According to HSE06, the (010) surface of Cs2LiSb (Cmcm) (17.5 Å film) has an ionisation energy of 2.48 eV. At the rVV10 level, a two-dimensional crystal of tin sesquiselenide (R-3m, #166) (1L nanosheet) shows a ΔHf of -0.29 eV atom⁻¹. At the PBEsol level, a neutral In-on-As antisite (site 1 of 5) in In2Ga2BAs5 (Cm) (50-atom cell) (remark: doubtful) shows a M_tot per cell of 0.132 μB and a highest spin magnetic moment among all atomic sites of 0.008 μB. According to r2SCAN+rVV10+SOC, a (001) slab of PbF3 (Fm-3m, #225) (18.0 Å slab) has an E_vac − E_CBM of 5.88 eV.